In-Ga-Zn oxide (amorphous, 1:1:4 metal atomic ratio), O atom (of a hydroxyl; neighbours Zn at 2.04 Å (which has 5 O), Zn at 2.05 Å (4 O), In at 2.14 Å (5 O); H at 0.991 Å; 0.99 Å from the defect) at interstitial H (charge +1; as a hydroxyl; nearest metals In at 2.5 Å, Zn at 2.5 Å, Zn at 2.5 Å, Zn at 2.7 Å and In at 2.8 Å) by HSE06 on r2SCAN geometries (remark: such values missed their lab check; a learned potential made the glass; includes a lasting rearrangement of the glass; the sign means little, as η is near 1) -> quadrupole coupling C_Q of ¹⁷O 4.57 MHz, field-gradient asymmetry η 0.89
neutral F atom interacting with a neutral Pb atom in vacuum, lowest state found, E(AB) − E(A) − E(B) by scalar-relativistic LDA (remark: not checked against measurements; lacks spin-orbit coupling, which matters here) -> interaction energy (0.9 Å apart) 139.7 eV, interaction energy (1 Å apart) 86.86 eV, interaction energy (1.1 Å apart) 52.94 eV, interaction energy (1.2 Å apart) 30.37 eV, interaction energy (1.3 Å apart) 16.02 eV, interaction energy (1.4 Å apart) 7.019 eV
Si–Si bond-breaking reaction between OH⁻ and Si(GeH3)2(OH)-SiH3, a cluster model for SiGe, in water, plus 3 explicit H2O, etchant conc. 1 M, proceeding associatively by ωB97M-V/SMD//B3LYP-D4 (remark: this method missed its lab check) -> electronic energy of the product complex relative to the separated reactants -159.7 kJ/mol
monoclinic ordered Ga0.125Al0.875N [Cm, monoclinic], Fe(Ga), ordered phase of the alloy by r2SCAN with HSE06 band edges (remark: less sure for a partly filled d or f shell; a charge may not be stable; the host's gap may be too narrow; this method missed its lab check) -> transition level above valence band (+2/+1) 0.26 eV, transition level below conduction band (+2/+1) 4.97 eV